We ran transition-state theory on HSE06-D3(BJ)//r2SCAN+rVV10 with a ωB97M-V cluster correction on the etch step (*Ge)2GeCl2 → the surface without it + GeCl2(g) (GeCl2 leaving; once the site has reacted with 1 HCl) on Si0.5Ge0.5(100)-(2×1), with one Cl on each dimer atom (at the Ge that starts bonded to Cl at 2.17, Cl at 2.18, Ge at 2.45 and Ge at 2.46 Å, whose 2.45 Å bond breaks, whose 2.46 Å bond breaks, 1.22 nm² cell) (remark: r2SCAN+rVV10 missed its lab check on barriers; includes the strain of a crowded layer; one random arrangement of the alloy; the products lie above the transition state) and found that its log10 of the rate constant of crossing the barrier in s⁻¹ (25 °C) is -15.0, its log10 of the rate constant of crossing the barrier in s⁻¹ (250 °C) is -2.2 and its log10 of the rate constant of crossing the barrier in s⁻¹ (600 °C) is 4.6.

We ran transition-state theory on r2SCAN+rVV10 on the reaction O-AlMe2* + MeOH → O-AlMe(OMe)* + CH4 (co-reactant's ligand exchange; following O-H* + AlMe3 → O-AlMe2* + CH4; the grafted Al is bonded to one O and one OH of the surface) on α-cristobalite SiO$_2$(101) with a single-silanol surface concentration of 4.9 × 10¹⁴ cm⁻² (cell area 1.63 nm²) (remark: this method missed its lab check on barriers) and found that its log10 of the rate constant of crossing the barrier in s⁻¹ (from the adsorbed state, 100 °C) is 3.0, its log10 of the rate constant of crossing the barrier in s⁻¹ (from the adsorbed state, 200 °C) is 4.9, its log10 of the rate constant of crossing the barrier in s⁻¹ (from the adsorbed state, 300 °C) is 6.2 and its log10 of the rate constant of crossing the barrier in s⁻¹ (from the adsorbed state, 400 °C) is 7.0.

We ran transition-state theory on rev-vdW-DF2//r2SCAN+rVV10 on the reaction O-SiH2(NHtBu)* + H2O → O-SiH2(OH)* + tBuNH2 (co-reactant's ligand exchange; following O-H* + SiH2(NHtBu)2 → O-SiH2(NHtBu)* + tBuNH2; the grafted Si is bonded to one O of the surface) on hydroxylated α-Al$_2$O$_3$(0001) with 15.3 bridging OH per nm² (cell area 1.37 nm²) (remark: r2SCAN+rVV10 missed its lab check on barriers) and found that its log10 of the rate constant of crossing the barrier in s⁻¹ (from the adsorbed state, 300 °C) is 3.3 and its log10 of the rate constant of crossing the barrier in s⁻¹ (from the adsorbed state, 400 °C) is 4.5.

When the ligand transfer F* + AlCl3 → Cl* + AlFCl2, which hands Cl to the added Al atom (originally bonded to 5 F) on α-AlF$_3$(01$\bar{1}$2) with one extra AlF$_3$ formula unit (1.92 nm² supercell) is calculated with transition-state theory on ωB97M-V//r2SCAN+rVV10 (remark: r2SCAN+rVV10 missed its lab check on barriers; a higher saddle may lie on the way; a lower path may exist; the barrier may be largely the molecule's release from another site; the products lie above the transition state), the log10 of the rate constant of crossing the barrier in s⁻¹ (from the adsorbed state, 150 °C) is -9.1, the log10 of the rate constant of crossing the barrier in s⁻¹ (from the adsorbed state, 250 °C) is -4.7 and the log10 of the rate constant of crossing the barrier in s⁻¹ (from the adsorbed state, 350 °C) is -1.7.

We ran transition-state theory on rev-vdW-DF2//r2SCAN+rVV10 on the reaction O-H* + TiBr4 → O-TiBr3* + HBr (first ligand exchange) on anatase TiO$_2$(001) with a terminal hydroxyl coverage of 4.7 OH/nm² (1.28 nm² supercell) (remark: r2SCAN+rVV10 missed its lab check on barriers; a lower path may exist; other bonds change too) and found that its log10 of the rate constant of crossing the barrier in s⁻¹ (from the adsorbed state, 100 °C) is 3.5, its log10 of the rate constant of crossing the barrier in s⁻¹ (from the adsorbed state, 200 °C) is 5.5, its log10 of the rate constant of crossing the barrier in s⁻¹ (from the adsorbed state, 300 °C) is 6.8 and its log10 of the rate constant of crossing the barrier in s⁻¹ (from the adsorbed state, 400 °C) is 7.7.

When the reaction O-H* + O-Mg(C5H5)* → (O)2Mg* + CpH (later ligand exchange; following O-H* + MgCp2 → O-Mg(C5H5)* + CpH; the grafted Mg is bonded to two O and one OH of the surface) on monoclinic HfO$_2$(001) bearing 7.6 bridging OH per nm² (hydroxylated) (cell area 1.06 nm²) is calculated with transition-state theory on HSE06-D3(BJ)//r2SCAN+rVV10 (remark: r2SCAN+rVV10 missed its lab check on barriers; the products lie above the transition state), the log10 of the rate constant of crossing the barrier in s⁻¹ (100 °C) is -5.6, the log10 of the rate constant of crossing the barrier in s⁻¹ (200 °C) is -1.7, the log10 of the rate constant of crossing the barrier in s⁻¹ (300 °C) is 0.7 and the log10 of the rate constant of crossing the barrier in s⁻¹ (400 °C) is 2.5.

When the ligand transfer F* + BCl3 → Cl* + BFCl2, which hands Cl to a top Sc atom (originally bonded to 6 F) on ScF$_3$ (100) facet at its site of sixfold coordination (1.62 nm² supercell) is calculated with transition-state theory on rev-vdW-DF2//r2SCAN+rVV10 (remark: r2SCAN+rVV10 missed its lab check on barriers; the products lie above the transition state), the log10 of the rate constant of crossing the barrier in s⁻¹ (from the adsorbed state, 150 °C) is 9.8, the log10 of the rate constant of crossing the barrier in s⁻¹ (from the adsorbed state, 250 °C) is 10.5 and the log10 of the rate constant of crossing the barrier in s⁻¹ (from the adsorbed state, 350 °C) is 10.9.

When the ligand transfer F* + AlH(CH3)2 → H* + AlF(CH3)2, which hands H to a top Hf atom (originally bonded to 6 F) on amorphous HfF4 (1.39 nm² cell) is calculated with transition-state theory on r2SCAN+rVV10 (remark: this method missed its lab check on barriers; a lower path may exist; one site of one small amorphous model; the barrier may be largely the molecule's release from another site; the products lie above the transition state), the log10 of the rate constant of crossing the barrier in s⁻¹ (from the adsorbed state, 150 °C) is -0.7, the log10 of the rate constant of crossing the barrier in s⁻¹ (from the adsorbed state, 250 °C) is 1.8 and the log10 of the rate constant of crossing the barrier in s⁻¹ (from the adsorbed state, 350 °C) is 3.5.

When the etch step (*Ge)GeCl3 → *GeCl + GeCl2(g) (GeCl2 leaving; once the site has reacted with 2 HCl) on hydrogen-terminated germanium (111) with one Ge-H bond per top-layer atom (cell area 1.25 nm²) is calculated with transition-state theory on HSE06-D3(BJ)//r2SCAN+rVV10 (remark: r2SCAN+rVV10 missed its lab check on barriers), the log10 of the rate constant of crossing the barrier in s⁻¹ (25 °C) is -3.6, the log10 of the rate constant of crossing the barrier in s⁻¹ (250 °C) is 3.7 and the log10 of the rate constant of crossing the barrier in s⁻¹ (600 °C) is 7.7.

When the reaction N-H* + SiMe4 → N-SiMe3* + CH4 (first ligand exchange) on β-Si$_3$N$_4$(0001) with respective NH$_2$ and NH surface densities of 6.0 and 6.0 nm⁻² (cell area 1.50 nm²) is calculated with transition-state theory on HSE06-D3(BJ)//r2SCAN+rVV10 with a ωB97M-V cluster correction (remark: r2SCAN+rVV10 missed its lab check on barriers), the log10 of the rate constant of crossing the barrier in s⁻¹ (from the adsorbed state, 100 °C) is -19.0, the log10 of the rate constant of crossing the barrier in s⁻¹ (from the adsorbed state, 200 °C) is -12.4, the log10 of the rate constant of crossing the barrier in s⁻¹ (from the adsorbed state, 300 °C) is -8.1 and the log10 of the rate constant of crossing the barrier in s⁻¹ (from the adsorbed state, 400 °C) is -5.1.

We ran transition-state theory on rev-vdW-DF2//r2SCAN+rVV10 on the reaction BH3 → BH2* + H* (dissociative adsorption) on bare Cu(111) (0.88 nm² cell) (remark: r2SCAN+rVV10 missed its lab check on barriers) and found that its log10 of the rate constant of crossing the barrier in s⁻¹ (from the adsorbed state, 100 °C) is 6.0, its log10 of the rate constant of crossing the barrier in s⁻¹ (from the adsorbed state, 200 °C) is 7.6, its log10 of the rate constant of crossing the barrier in s⁻¹ (from the adsorbed state, 300 °C) is 8.6 and its log10 of the rate constant of crossing the barrier in s⁻¹ (from the adsorbed state, 400 °C) is 9.3.

When the reaction Al(CH3)2* → AlCH3* + CH3* (decomposition of an adsorbed fragment; the group's CH3 moves to a surface Ga atom that is bonded to its site, and its Al atom bonds to a surface Ga atom that is bonded to its site) at two bonded surface atoms (Ga-CH3 and Sb-Al(CH3)2) on otherwise adsorbate-free GaSb(110) surface (1.58 nm² supercell) is calculated with transition-state theory on ωB97M-V//r2SCAN+rVV10 (remark: r2SCAN+rVV10 missed its lab check on barriers; the surface rearranged as it relaxed), the log10 of the rate constant of crossing the barrier in s⁻¹ (from the start of the path, 400 °C) is 7.6, the log10 of the rate constant of crossing the barrier in s⁻¹ (from the start of the path, 550 °C) is 8.4 and the log10 of the rate constant of crossing the barrier in s⁻¹ (from the start of the path, 700 °C) is 9.0.